amorphous InGaZnO₄ with a low mass density of 4.75 g cm⁻³, Ga atom (bonded to 4 O; 3.03 Å from the defect) at interstitial H (charge -1; as a hydroxyl; nearest metals Ga at 2.4 Å, In at 2.5 Å, In at 2.6 Å, In at 2.8 Å and Ga at 3.0 Å) by LAK on r2SCAN geometries (remark: such values missed their lab check; a learned potential made the glass; it may ionize in a larger cell; metals trap two of the electrons, and in HSE06 such forms are almost never as stable as charge +1; the sign means little, as η is near 1) => nuclear quadrupole coupling constant C_Q of ⁷¹Ga -21.4 MHz